Simulation summary

compound	space group	system	method	NQCC of ¹¹⁵In [MHz]	N↑ − N↓ in the atom's Voronoi cell [electrons]
bixbyite In2O3	Ia-3	Hg substitutional on In (HgIn), charge 0, spin 1/2, on the In site with 6 O at a mean 2.19 Å, about C2 symmetry, nucleus: In with 6 O at 2.11 to 2.22 Å, 4.17 Å from the atom with the most spin, mean of 2 alike	DD-PBE0 on HSE06 geometries	158	-0.001